Simulation summary

According to r2SCAN+rVV10//rev-vdW-DF2, adsorbed Al(CH3)Cl on Al/Ir-terminated IrAl(110) (remark: the same calculation in rev-vdW-DF2 missed its lab check) has a reaction energy to form it from solid aluminum and gaseous CH4, HCl and H2 of -2.56 eV.
At the optB88-vdW//rev-vdW-DF2 level, TiF on the Si-terminated C49-TiSi2(021) surface (a < c < b) (remark: the same calculation in rev-vdW-DF2 missed its lab check) shows a formation energy relative to Ti(s), HF(g) and H2(g) of -2.74 eV.
According to HISS, F interstitial in amorphous In-Ga-Zn-O (In:Ga:Zn = 2:3:1) (site where it relaxes to a fluoride ion in the -1 charge state, F coordinated to Zn (1.99 Å) and In (2.22 Å), Fermi level at the CBM, relative to ½F2) (remark: a learned potential made the glass; not checked against measurements; one site in one model) has a defect formation energy E^f[X^q] for q = -1 of -3.71 eV.
At the HSE06 (relaxed in HSE06) level, interstitial O in amorphous In-Ga-Zn oxide (In:Ga:Zn = 5:1:6) (at a site where it rests at charge 0 as a peroxide ion, with O bonded to Zn at 2.04 Å, In at 2.22 Å, and O bonded to In at 2.36 Å, In at 2.44 Å, In at 2.47 Å, Fermi level at the conduction band minimum, against ½O2) (remark: a learned potential made the glass; not checked against measurements, and a related check on crystals missed; one site in one model; includes a lasting rearrangement of the glass) shows a defect formation energy E^f[X^q] for q = -1 of 0.46 eV and a defect formation energy E^f[X^q] for q = -2 of -0.81 eV.
According to HSE06 (relaxed in HSE06), one added water molecule (whole or as two hydroxyls) in amorphous In-Ga oxide (In:Ga = 2:1) (at a site beside a void where it rests at charge 0 as two hydroxyls, with O bonded to Ga at 1.91 Å, In at 2.25 Å, and O bonded to In at 2.09 Å, In at 2.13 Å, Fermi level at the conduction band minimum, against water vapour) (remark: a learned potential made the glass; not checked against measurements, and a related check on crystals missed; without dispersion; one site in one model) has a defect formation energy E^f[X^q] for q = 0 of -0.94 eV.
At the optB88-vdW//rev-vdW-DF2 level, CH3CH2C/TaSi2(10-12) (Si-terminated) (remark: the same calculation in rev-vdW-DF2 missed its lab check) shows an energy of formation from CH4(g) and H2(g) of 1.79 eV.
According to HSE06, N-vacancy defect near the interface between SiO2 and GaN(1-100) (0.6 Å into the GaN from interface 2, at a site bonded to 3 Ga + 1 Si, Fermi level at the VBM of GaN, against N2 molecules) (remark: one site in one model; the defect moves or rebonds away from this site; not checked against measurements) has an E^f (q = +1) of 0.75 eV and an E^f (q = 0) of 3.93 eV.
According to RPBE//rev-vdW-DF2, SiHCl(ads) on Ir(111) (remark: the same calculation in rev-vdW-DF2 missed its lab check) has a formation energy relative to SiH4(g), HCl(g) and H2(g) of -1.99 eV.
According to r2SCAN+rVV10//rev-vdW-DF2, SiFCH3/Mo3Si(110) (Si-terminated) (remark: the same calculation in rev-vdW-DF2 missed its lab check) has a formation energy ΔEf with respect to gaseous CH4, SiH4, HF and H2 of -1.71 eV.
At the optB88-vdW//rev-vdW-DF2 level, COOH(ads) on Ru(0001) with an initial EtCp coverage of 1.9 per nm² (A = 1.59 nm²) (remark: the same calculation in rev-vdW-DF2 missed its lab check on clean surfaces) shows a formation energy relative to H2O(g), CH4(g) and H2(g) of 0.93 eV.
At the r2SCAN+rVV10//rev-vdW-DF2 level, adsorbed NH2 on Mo(321) with preadsorbed C at 9.0 atoms/nm² (A = 1.11 nm²) (remark: the same calculation in rev-vdW-DF2 missed its lab check on clean surfaces; the surface itself rearranges; the layer rearranges into a higher form than its reference, and a lower one may exist; the search may have missed a lower arrangement of the layer; may include a further rebuilding of the surface) shows an energy of formation from NH3(g) and H2(g) of -1.48 eV and an adsorption energy relative to that on the clean surface (positive = destabilized) of 0.39 eV.
At the optB88-vdW//rev-vdW-DF2 level, atomic Ni adsorbed on Ni(111) (remark: the same calculation in rev-vdW-DF2 missed its lab check) shows a formation energy with respect to Ni(s) of 1.11 eV.